Computed values

- hexagonal Bi2GaHf6(10-10) surface (#189), slab thickness = 13.1 Å: DFT-HSE06 calculated bandgap energy 0.00 eV
- MgTiAu4 (Cmmm): DFT-HSE06 calculated bandgap energy 0.00 eV